{"compound": "AgGaAl14", "space_group": "Amm2", "method": "DFT-r2SCAN", "Ag 4d orbital occupancy per atom": 9.7, "centroid of the occupied Ag 4d PDOS (EF = 0) [eV]": -6.10, "Ga 4s orbital occupancy per atom": 1.2, "centroid of the occupied Ga 4s PDOS (EF = 0) [eV]": -6.01, "Ga 4p orbital occupancy per atom": 2.2, "centroid of the occupied Ga 4p PDOS (EF = 0) [eV]": -4.41}
{"compound": "CsCl-type GdCd", "method": "DFT-r2SCAN", "absorptive part of the interband relative permittivity at 0.5 eV": 31, "absorptive part of the interband relative permittivity at 0.75 eV": 37, "absorptive part of the interband relative permittivity at 1 eV": 29, "absorptive part of the interband relative permittivity at 1.25 eV": 23, "absorptive part of the interband relative permittivity at 1.5 eV": 18, "absorptive part of the interband relative permittivity at 2 eV": 17}